{"compound": "Sn2C9Si", "space_group": "P3m1", "method": "DFT-r2SCAN", "V/N [Å³/atom]": 9.8}
{"compound": "zirconium tantalum tin selenide ZrTaSnSe6", "space_group": "P3m1", "method": "rVV10", "V/N [Å³/atom]": 25.3}
{"compound": "ordered Zn0.5Cd0.25Hg0.25S0.75Se0.25", "space_group": "Amm2", "system": "+0.75% biaxial strain in the (100) plane", "method": "DFT-r2SCAN", "V/N [Å³/atom]": 23.4}
{"compound": "barium copper gold oxide Ba2CuAuO4", "space_group": "P4/mmm", "system": "-1% biaxial strain in the (100) plane", "method": "DFT-HSE06", "V/N [Å³/atom]": 17.0}
{"compound": "MnIrBr6", "space_group": "R-3", "method": "HISS", "remark": "doubtful", "V/N [Å³/atom]": 26.4}
{"compound": "GaSbO4", "space_group": "P21/c", "method": "DFT-PBEsol", "V/N [Å³/atom]": 10.9}
{"compound": "magnesium cadmium zinc oxide MgCdZnO3", "space_group": "P3m1", "system": "at 5 GPa", "method": "DFT-PBEsol", "V/N [Å³/atom]": 12.7}
{"compound": "MgBeGe2P4", "space_group": "I-4", "method": "PET-OMAD-S (machine-learned potential)", "V/N [Å³/atom]": 19.5}